Si (silicon), substitutional gallium impurity next to iron at an interstitial site, charge 0, spin 3/2, about C3v symmetry, nucleus: Si with 1 Ga at 2.33 Å and 3 Si at 2.34 Å, 4.82 Å from the atom with the most spin | DD-PBE0 on HSE06 geometries (remark: the isotropic part lacks core polarization) | Fermi-contact hyperfine coupling a for silicon-29: -4.66 MHz | b(²⁹Si) (A∥ = a + 2b): -1.03 MHz
W-doped In₂O₃ (Ia-3, 9.5×10²⁰ cm⁻³, 3.12% of In sites substituted), periodic array of neutral dopants, site beside 6 O, at the undoped r2SCAN lattice, site symmetry 2, no spin-orbit coupling | r2SCAN (remark: not checked against measurements; another form is close in energy, and other methods may prefer it) | ratio of doped to pristine band group velocity at the Fermi level, with supercell folding corrected for: 0.93 | Bloch character of the unfolded band at the Fermi energy: 90 % | fraction of the band's weight on tungsten at the Fermi surface: 4.3 % | replaced-atom character of the undoped band at the Fermi surface: 1.7 %